DFT results

compound & symmetry & system & theory & remark & result \\
\hline
Ir(CH$_2$CHCH$_2$)(CO)$_3$* dissociation into Ir(CH$_2$CHCH$_2$)(CO)$_2$* and CO* on Ir(111) with 5.6 preadsorbed NH per nm² & - & A = 1.61 nm² & harmonic transition-state theory on rev-vdW-DF2 & this method missed its lab check on clean surfaces' barriers; a bond is so stretched that an adsorbate may be little more than its pieces; a ligand is bound by another atom than usual; the layer rearranges into a higher form than its reference, and a lower one may exist; an adsorbed state may be short-lived; the layer has a lower arrangement that the search missed; the search may have missed a lower arrangement of the layer; may be too fast, as any rise to the separated fragments isn't counted & decadic logarithm of the forward rate coefficient in s⁻¹ at 200 °C 12.9; decadic logarithm of the forward rate coefficient in s⁻¹ at 300 °C 12.9; decadic logarithm of the forward rate coefficient in s⁻¹ at 400 °C 12.8 \\
the reaction Rh(MeCp)(chd)* → Rh(MeCp)* + chd* on Rh(211) precovered with 7.9 O per nm² & - & 1.78 nm² cell, chd: 1,3-cyclohexadiene & harmonic transition-state theory on r2SCAN+rVV10//rev-vdW-DF2 & the same calculation in rev-vdW-DF2 missed its lab check on clean surfaces' barriers; the layer rearranges into a higher form than its reference, and a lower one may exist; an adsorbate's ring lies on the surface, and has nearly left its metal; the barrier may be too high, as the path starts above the reactants' lowest state; the surface itself rearranges; the slab's lower magnetic state isn't used; may be too fast, as any rise to the separated fragments isn't counted & decadic logarithm of the forward rate coefficient in s⁻¹ at 200 °C 4.8; decadic logarithm of the forward rate coefficient in s⁻¹ at 300 °C 6.1; decadic logarithm of the forward rate coefficient in s⁻¹ at 400 °C 7.1 \\
diamond-cubic Ge & Fd-3m & Ta on Ge's site, charge +1, Ta relaxed off the site, like an interstitial beside a vacancy, no free-carrier scattering, 1e20 defects/cm³ & HSE06 (partly with r2SCAN force constants) + T-matrix and Boltzmann transport & the same calculation in r2SCAN missed its lab check on dopants that give free carriers; from a small supercell, whose images affect the defect strongly & phonon thermal conductivity at 300 K with the defect's mass mismatch but unchanged force constants 45.4 W/m-K; phonon thermal conductivity at 300 K with defect-induced force-constant changes but no mass difference 33.9 W/m-K \\
Sr/1T-HfSe$_2$ monolayer with one upper-face Se monovacancy (one Sr atom, no substrate) & - & - & RPBE on r2SCAN+rVV10 geometries & the same calculation in r2SCAN+rVV10 missed its lab check & E$_b$ at the lowest-energy site, relative to the free atom (positive = bound) 2.53 eV; ΔE at the most stable site, relative to an adatom on the defect-free sheet 0.14 eV \\
β-Si$_3$N$_4$ (0001) covered by 6.0 F and 6.0 NH per square nanometre & - & C atom (bonded to 3 H and O; one of 4 alike) of intact adsorbed Hf(OMe)4, adsorption density 0.67 nm⁻² & HSE06 ΔSCF on r2SCAN+rVV10 geometries & not checked against measurements; at best metastable, as a reacted form is lower & E$_b$(C 1s) − E$_b$(1s of C bonded to 3 H and O in gaseous Hf(OMe)4) -0.70 eV \\
vapor-phase conversion of ReCl$_5$ and Al(CH$_3$)$_3$ into Re(CH$_3$)Cl$_4$ and Al(CH$_3$)$_2$Cl by exchange of ligands & - & - & ωB97M-V//ωB97X-D3(BJ) & - & Eckart tunneling coefficient of the highest-lying transition state at 100 °C 1; Eckart tunneling coefficient of the highest-lying transition state at 200 °C 1; Eckart tunneling coefficient of the highest-lying transition state at 300 °C 1; Eckart tunneling coefficient of the highest-lying transition state at 400 °C 1 \\
monoclinic ZrO2 & P21/c & Hg on Zr's site, charge -1, spin 1/2, about C1 symmetry, nucleus: Zr with 7 O at 2.06 to 2.29 Å, 2.11 Å from the atom with the most spin & PBEsol on HSE06 geometries & this charge is never the stable one & e²qQ/h (⁹¹Zr) -24.1 MHz; site spin magnetisation (Voronoi-cell integration) -0.001 electrons \\
layered hexagonal (held flat) GaN with Li on 12.5% of the cation sites and Ta on 12.5% of the cation sites & - & stress-free, one quasi-random Ga36Li6Ta6N48 cell & r2SCAN+rVV10 & - & CN_eff(Ga) 3.7; mean bond length around Ga 1.953 Å; CN_eff(Ta) 4.2; mean bond length around Ta 1.976 Å; CN_eff(Li) 3.8; mean bond length around Li 2.060 Å \\
amorphous indium-zinc oxide (2:1 In:Zn) & - & Zn atom (bonded to 4 O; to 5 O without the defect; 3.78 Å from the defect) at interstitial H (charge +1; as a hydroxyl; nearest metals Zn at 2.4 Å, Zn at 2.6 Å, In at 2.7 Å, In at 2.9 Å and In at 2.9 Å) & HSE06 on r2SCAN geometries & such values missed their lab check; a learned potential made the glass & ⁶⁷Zn quadrupole coupling constant (C_Q) -21.8 MHz \\
SiCl$_3$OCH(CH$_3$)$_2$(a) → CH$_3$CH(CH$_3$)O(a) + SiCl$_3$(a), Ti$_5$Si$_3$(0001), Si/Ti termination & - & - & rev-vdW-DF2 & not checked against measurements; the program warned about an electronic state & reaction energy for separately adsorbed reactants and products -2.02 eV \\
Si-I & - & Bi on a lattice site paired with Zn on a lattice site, ground-state structure at each charge state q & DD-r2SCAN & - & relaxation volume ΔV$_{rel}$ of the 0 charge state 16.5 Å3; biaxial strain coefficient of the defect formation energy ((001) plane, tensile positive), lowest value over all orientations, charge state 0 -144 meV/%; (dE_f/dε_∥)_max over orientations, (001) biaxial strain, tension positive, q = 0 -121 meV/%; rate of change of the formation energy with uniaxial-stress tensile strain along [110], q = 0, lowest value over orientations -94 meV/%; strain sensitivity of the defect formation energy under [110] uniaxial tensile stress, signed maximum over orientations (q = 0) -36 meV/% \\
amorphous gallium-zinc oxide (1:5 Ga:Zn) & - & Zn atom (bonded to 4 O; 3.60 Å from the defect) at an O vacancy (charge +2; the missing O was bonded to 4 Zn; nearest metals Zn at 2.1 Å, Zn at 2.6 Å, Zn at 2.7 Å, Zn at 2.8 Å and Zn at 3.4 Å) & LAK on r2SCAN geometries & such values missed their lab check; a learned potential made the glass & ⁶⁷Zn quadrupole coupling constant (C_Q) 8.6 MHz \\
amorphous indium gallium zinc oxide with an atomic ratio of In:Ga:Zn = 2:1:2 & - & O atom (neighbours Zn at 1.92 Å (which has 4 O), Zn at 1.95 Å (4 O), Zn at 1.96 Å (4 O), In at 2.13 Å (5 O)), no defects, quench #5 & HSE06 ΔSCF on r2SCAN geometries & not checked against measurements; a learned potential made the glass & O 1s core-level binding energy shift relative to the O average in the defect-free film -0.35 eV \\
amorphous indium-zinc oxide (1:3 In:Zn) & - & O atom (bonded to 3 In and 1 Zn at 2.08 to 2.23 Å), no defects, quench #6 & r2SCAN with semicore states & such values missed their lab check; a learned potential made the glass & C_Q(¹⁷O) -2.01 MHz \\
aluminum phosphide AlP & F$\bar{4}$3m, #216 & (110) surface plane, 19.4 Å thick slab, relaxed (1×1) surface cell, cleaved between planes 1.94 Å apart, both surfaces terminated by Al and P & r2SCAN & may be a surface state & ionisation potential (vacuum level minus highest occupied level) 5.95 eV \\
the aqueous cleavage of the Si-O bond of Si(OH)3-OB(OH)3⁻ (a cluster model of borosilicate glass) by H3PO4 with H3O⁺ & - & 3 further explicit waters, etchant at 1 mol/L, its parts already together, associative path & B3LYP-D4/C-PCM & this method missed its lab check & rise in G at 25 °C evaluated between the same two points as the ωB97M-V barrier 69.1 kJ/mol \\